DFT results

Within LAK on r2SCAN geometries, a Zn atom (neighbours O at 1.92, 1.99, 2.25 and 2.37 Å; H at 1.72 Å; nearest metal Ga at 3.03 Å; 1.72 Å from the defect) at an O vacancy holding one H (charge +1; as H on metal; the missing O was bonded to 3 In and 1 Zn; nearest metals Zn at 2.1 Å, In at 2.1 Å, In at 2.6 Å, In at 2.8 Å and Ga at 3.0 Å) in amorphous InGaZnO4 (remark: such values missed their lab check; a learned potential made the glass; the structure isn't a minimum in HSE06) is found to have a quadrupole coupling C_Q of ⁶⁷Zn of 24.9 MHz and a field-gradient asymmetry η of 0.24.